First-principles data

low-density amorphous InGaZnO₄ (5.53 g/cm³), In atom (bonded to 6 O; 3.80 Å from the defect) at an O vacancy holding one H (charge -1; as H on metal; the missing O was bonded to 3 In and 1 Ga; nearest metals Ga at 1.9 Å, In at 2.6 Å, In at 2.7 Å, In at 3.1 Å and Ga at 3.2 Å) by r2SCAN (remark: such values missed their lab check, which had only other elements; a learned potential made the glass; metals trap two of the electrons, and in HSE06 such forms are almost never as stable as charge +1; includes a lasting rearrangement of the glass) → ¹¹⁵In quadrupole coupling C_Q (eQV_zz/h) 185 MHz, electric field gradient asymmetry parameter 0.30